Task: estimate the DFT (PBEsol) result for LaAuAl6 (P4/mmm).
Answer: softest optical mode frequency at q = 0 (negative if unstable) 63.81 cm-1

Q: What does DFT (r2SCAN) give for FeRh2In (P4/mmm, no. 123) (at 3 GPa)?
A: The softest optical mode frequency at q = 0 (negative if unstable) is 138.2 cm-1.

Task: estimate the PET-OMAD-S (machine-learned potential) result for LiCuGa2Se4 (I-42m, no. 121) (-0.5% uniaxial strain along [100]).
Answer: softest optical mode frequency at q = 0 (negative if unstable) 69.11 cm-1

Task: estimate the BEEF-vdW result for C3IN (P21/m, no. 11).
Answer: softest optical mode frequency at q = 0 (negative if unstable) 23.31 cm-1

Task: estimate the Stillinger-Weber (force field) result for Hg3SSe2 (P3m1, no. 156) (-2.4% uniaxial strain along [11-20]).
Answer: softest optical mode frequency at q = 0 (negative if unstable) 22.67 cm-1

Task: estimate the DFT (PBEsol) result for Ca2HgO2Cl2 (C2/m, no. 12).
Answer: softest optical mode frequency at q = 0 (negative if unstable) 90.02 cm-1, average electronic part of the relative permittivity 3.565 and direction-averaged n(0) 1.888

Q: What does DFT (r2SCAN) give for Ag2CuSbTe4 (I-42m, no. 121) (+2% uniaxial strain along [100], other dimensions held)?
A: The softest optical mode frequency at q = 0 (negative if unstable) is 38.75 cm-1.

Q: What does hybrid DFT (HSE06) give for Mn2SnS4 (Cmmm, no. 65) (+0.75% shear strain between [010] and [100])?
A: The softest optical mode frequency at q = 0 (negative if unstable) is 73.54 cm-1.

Task: estimate the DFT (r2SCAN) result for RhPt5 (C2/m, no. 12) (+3.6% uniaxial strain along [100]).
Answer: softest optical mode frequency at q = 0 (negative if unstable) 79.92 cm-1

Task: estimate the DFT (r2SCAN) result for NiCuIn4 (P4/mmm, no. 123).
Answer: softest optical mode frequency at q = 0 (negative if unstable) 73.22 cm-1

Q: What does hybrid DFT (HSE06) give for LaSc3S4 (Pm-3m) (+1.5% biaxial strain in the (001) plane, other dimensions held)?
A: The softest optical mode frequency at q = 0 (negative if unstable) is 89.26 cm-1.

Q: What does r²SCAN+D3(BJ) give for orthorhombic black P?
A: The softest optical mode frequency at q = 0 (negative if unstable) is 134.8 cm-1.

Task: estimate the DFT (PBEsol) result for WIr2Si2 (P-3m1, no. 164).
Answer: softest optical mode frequency at q = 0 (negative if unstable) 90.09 cm-1, ab-plane electron-phonon resistivity at 300 K 34.45 μΩ·cm, c-axis electron-phonon resistivity at 300 K 34.89 μΩ·cm, electron-phonon mass enhancement parameter λ 0.900 and electron MFP at 300 K 2.881 nm

Task: estimate the DFT (r2SCAN) result for AgCuZnPbSe4 (I-4, no. 82).
Answer: softest optical mode frequency at q = 0 (negative if unstable) 41.25 cm-1

Q: What does DFT (r2SCAN) give for Rb2CuAuC4 (Pmmm, no. 47) (at 1 GPa)?
A: The softest optical mode frequency at q = 0 (negative if unstable) is 26.12 cm-1.

Q: What does DFT (PBEsol) give for Mo2CuGa (Pmmm) (on the lattice of V2CuGa) (remark: doubtful)?
A: The softest optical mode frequency at q = 0 (negative if unstable) is 32.38 cm-1.

Q: What does hybrid DFT (HSE06) give for Zr3Mn2Pd (P4/mmm, no. 123)?
A: The softest optical mode frequency at q = 0 (negative if unstable) is 88.69 cm-1.

Task: estimate the DFT (PBEsol) result for Ag2ZnHfTe4 (I-42m, no. 121).
Answer: softest optical mode frequency at q = 0 (negative if unstable) 27.47 cm-1

Task: estimate the r²SCAN+D3(BJ) result for InPCl6 (P312).
Answer: softest optical mode frequency at q = 0 (negative if unstable) -58.84 cm-1

Q: What does DFT (PBEsol) give for Ga5AlP2Sb4 (P3m1)?
A: The softest optical mode frequency at q = 0 (negative if unstable) is 30.85 cm-1.

Task: estimate the DFT (PBEsol) result for AgAl3As2Te2 (P-4m2, no. 115) (-1.6% biaxial strain in the (100) plane).
Answer: softest optical mode frequency at q = 0 (negative if unstable) 27.50 cm-1

Q: What does DFT (r2SCAN) give for Zr2Ni2Sn (Cmmm, no. 65) (+0.75% biaxial strain in the (010) plane)?
A: The softest optical mode frequency at q = 0 (negative if unstable) is 90.48 cm-1.

Task: estimate the hybrid DFT (HSE06) result for Ti2N (Pnnm) (on the lattice of Hf2N).
Answer: softest optical mode frequency at q = 0 (negative if unstable) 111.7 cm-1

Q: What does DFT (PBEsol) give for YNbS4 (C2/c, no. 15)?
A: The softest optical mode frequency at q = 0 (negative if unstable) is 77.59 cm-1.